When SiMe3Cl adsorbed on bare α-Al2O3(0001) (coverage 0.73 per nm², intact) is calculated with RPA+rSE@PBEsol//r2SCAN+rVV10 (remark: not checked against measurements; at best metastable, as a reacted form is lower in r2SCAN+rVV10), the adsorption energy E_ads (negative = exothermic) is -1.04 eV. When W(CO)6 on amorphous SiO2 with 4.1 OH/nm² (coverage 0.69 per nm², intact) is calculated with rev-vdW-DF2//r2SCAN+rVV10 (remark: the same calculation in r2SCAN+rVV10 missed its lab check; one small patch, and a learned potential made the glass; the surface is metastable, as it has a lower form), the adsorption energy E_ads (negative = exothermic) is -0.65 eV. We ran CCSD(T)-corrected RPA+rSE//r2SCAN+rVV10 on HCl on the 2×1 reconstructed Si(100) surface terminated by one Br per dimer atom (coverage 0.85 per nm², intact) (remark: not checked against measurements) and found that its adsorption energy E_ads (negative = exothermic) is -0.19 eV. When MgCp2 adsorbed on chlorinated monoclinic HfO2(-111), with 2.3 terminal Cl and 6.9 bridging Cl per nm² (coverage 0.76 per nm², intact) is calculated with RPBE-D3//r2SCAN+rVV10 (remark: not checked against measurements), the adsorption energy E_ads (negative = exothermic) is -0.45 eV. When SiH4 adsorbed on Ru(0001) precovered with 7.9 O per nm² (1.02 nm² cell) is calculated with RPBE//rev-vdW-DF2 (remark: the same calculation in rev-vdW-DF2 missed its lab check on clean surfaces; it may split as it lands), the E_ads (negative if bound) is -0.99 eV. When W(CO)6/fluorinated m-ZrO2(-111) (18.0 F nm⁻²) (coverage 0.75 per nm², intact) is calculated with HSE06-D3//r2SCAN+rVV10 (remark: not checked against measurements; the surface is metastable, as it has a lower form; a bond of the surface opens), the adsorption energy E_ads (negative = exothermic) is -0.84 eV. When Al(N(CH3)2)(CH3)2 adsorbed on Mo(111) is calculated with RPBE//rev-vdW-DF2 (remark: the same calculation in rev-vdW-DF2 missed its lab check), the E_ads (negative if bound) is -2.01 eV and the formation energy referenced to solid Al and gas-phase CH4, NH3 and H2 is 1.38 eV. We ran HSE06-D3//r2SCAN+rVV10 on ClF3/β-Si3N4(0001) with 6.0 F nm⁻² and 6.0 NH nm⁻² (coverage 0.67 per nm², intact) (remark: not checked against measurements) and found that its adsorption energy E_ads (negative = exothermic) is -0.32 eV.